Simulation summary

When an O atom (bonded to 3 In and 1 Ga at 1.87 to 2.32 Å) in a-InGaZnO4 (cooling rate 270 K/ps) (defect-free, melt-quenched sample 8) is calculated with HSE06 on r²SCAN geometries (remark: such values missed their lab check; a learned potential made the glass), the electric quadrupole coupling constant C_Q of the O-17 nucleus is -2.81 MHz.